First-principles data

clean (001) surface of silicon with 2×1 periodicity, neutral Te atom on Si's site, 2.36 nm² cell by rev-vdW-DF2//r2SCAN+rVV10 (remark: r2SCAN+rVV10 missed its lab check; a structure isn't fully relaxed; includes a rearrangement of the surface; its electronic state is in doubt; may include the trapping of the dopant's carrier) => ΔE(9→4) under a dimer row, negative when favorable -1.23 eV
Ta_Ge-doped rutile-type GeO2 (P42/mnm) at 4.17% Ge-site occupancy (1.5×10^21 cm^-3), periodic array of neutral dopants, at the undoped r2SCAN lattice by DFT (r2SCAN) (remark: the same calculation in HSE06 missed its lab check; dopant states pin the Fermi level, so the carrier count is an estimate) => SOC-induced change in the optical effective mass (undoped host, rigid-band approximation, same electron concentration) 0.0 %
pair of neutral Lu and Re atoms in vacuum, lowest electronic state found, relative to the separate atoms by scalar-relativistic MP2 (remark: not checked against measurements; lacks spin-orbit coupling, which matters here; less sure, as one determinant describes the pair poorly) => interaction potential at an internuclear distance of 2 Å -1.035 eV, interaction potential at an internuclear distance of 2.2 Å -1.344 eV
beta-Si3N4, zinc interstitial (Zn_i), neutral, 1e20 defects/cm³ by PBEsol (partly with r2SCAN force constants) + T-matrix and Boltzmann transport (remark: the same calculation in r2SCAN missed its lab check; this method makes the pure crystal's conductivity far too high; rough, as an atom is too loosely held to be harmonic) => mode-averaged phonon-defect scattering rate at 2 THz with only the interatomic force constants (IFCs) perturbed 1.0 ns⁻¹, mode-averaged phonon-defect scattering rate at 3 THz with only the interatomic force constants (IFCs) perturbed 17 ns⁻¹, mode-averaged phonon-defect scattering rate at 4 THz with only the interatomic force constants (IFCs) perturbed 13 ns⁻¹, mode-averaged phonon-defect scattering rate at 6 THz with only the interatomic force constants (IFCs) perturbed 50 ns⁻¹, mode-averaged phonon-defect scattering rate at 8 THz with only the interatomic force constants (IFCs) perturbed 100 ns⁻¹, mode-averaged phonon-defect scattering rate at 12 THz with only the interatomic force constants (IFCs) perturbed 120 ns⁻¹
the gas-phase dissociative ionization e⁻ + MoOCl(NEtMe) → MoCl(NEtMe)⁺ (rearranged) + O + 2 e⁻ by CCSD(T)//ωB97X-D3(BJ) (remark: not checked against measurements; some of this molecule's thresholds have a large triples correction; a ground state's spin is unsure) => thermochemical threshold Eth(0 K) 13.33 eV
Ni(CH2CHCH2)(ads) + H(ads) → Ni(ads) + CH3CHCH2(ads) on Al-terminated Ni2Al3(10-11) by optB88-vdW//rev-vdW-DF2 (remark: the same calculation in rev-vdW-DF2 missed its lab check; the surface itself rearranges; the saddle is only one stage's, and another may be higher; DFT didn't follow the whole path) => ΔE‡ from the separately adsorbed reactants 1.27 eV
surface reaction CH3C(C)CH* → CH3CC* + CH* on θ-phase CuAl2(101) (Al/Cu termination) by harmonic transition-state theory on RPBE//rev-vdW-DF2 => log10 of the forward rate constant in s⁻¹ at 200 °C -4.2, log10 of the forward rate constant in s⁻¹ at 300 °C -1.2, log10 of the forward rate constant in s⁻¹ at 400 °C 0.9, log10(k_rev/s⁻¹) at 300 °C, per site at unit coverages 8.1
(2×1)-reconstructed Si(100) carrying one Cl on every dimer atom, etch step (*Ge)(*Si)(*SiCl)SiCl + Cl(g) → (*Si)(*SiCl)SiCl2 + *Ge• (Cl• breaking the Si-Ge back bond, from the Si side; Ge in place of one of the site's Si neighbours), 1.18 nm² cell by HSE06-D3(BJ)//r2SCAN+rVV10 (remark: this method missed its lab check on barriers; its electronic state is in doubt; other bonds change too; semilocal DFT tends to lower or remove radicals' barriers; the etchant has already bound at the start; the path was followed in a higher electronic state; the saddle may be that of another motion; without the halogen atom's spin-orbit coupling) => saddle-point energy relative to the separated reactants -0.09 eV